Calculated properties

compound, symmetry, functional, remark, ΔHf [eV per atom]
BaSr₃Ir₂O₈, Amm2, r²SCAN, -, -2.2
GaAlNAs, P2221, LDA, doubtful: it includes the strain energy of another functional's geometry, -0.5
Fe₄GaAl₃, Pmmm, PET-OMat-S (machine-learned potential), -, -0.3
InVO4, Cmcm, GGA-PBEsol, -, -2.1
Hf₂AlN, R-3m, SevenNet-0 (machine-learned potential), -, -1.1
RbKPt2O4, Amm2, r2SCAN+rVV10, doubtful: it includes the strain energy of another functional's geometry, -1.1
Tl₂Cu₂HfS₄, C2/m, GGA-PBEsol, -, -0.8
Ni₄GeSi, Pmn2₁, HSE, doubtful: it includes the strain energy of another functional's geometry, -0.5